At the PET-MAD-S 1.6+D3(BJ) (machine-learned potential) level, K4SrSe2F2 (P4/mmm) shows an elastic constant C11 of 41.11 GPa, an elastic constant C12 of 19.43 GPa, an elastic constant C13 of 0.12 GPa, an elastic constant C33 of 15.02 GPa and an elastic constant C44 of -4.13 GPa.

According to SevenNet-0 (machine-learned potential), PtPdSi2 (Pmn21) (uniaxially strained by -1.2% along [100]) has a volume of 15 Å³/atom.

When NiSb2 (Pnnm) is measured, the formation enthalpy is -74.1 kJ/mol (ε). At the PET-OMat-S (machine-learned potential) level, NiSb2 (Pnnm) shows a formation energy of -0.2 eV/atom.

At the DFT (PBE) level, ScYAl2O6 (R32) shows a hole mass (harmonic mean over directions) of 0.940 m_e.

At the PBE+SOC level, a nanosheet of Pt2OTe (remark: doubtful) shows a work function of 4.4 eV.

According to DFT (r2SCAN), Hf2NbN3 (P-3m1) (remark: doubtful: it includes the strain energy of another functional's geometry) has a formation energy of -1.7 eV/atom.

According to DFT (PBEsol), Cu2NiSn (Amm2) (uniaxially strained by +2.4% along [010], zero transverse strain) has a density of states within about 0.2 eV of the Fermi level of 0.460 states/eV per atom, an energy relative to the unstrained cell of 4.135 meV/atom and a uniaxial stress, positive in tension of 4.178 GPa.

At the DFT (PBE) level, Ti2TaCu6Pt3 (Pmm2) (remark: doubtful: it includes the strain energy of another functional's geometry) shows a formation energy of -0.1 eV/atom.